Calculated properties

formula, symmetry, system, theory, EA [eV]
Ca2CdO3, "Immm, No. 71", "(001) surface, 5.0 Å thick film", DFT (LDA), 1.95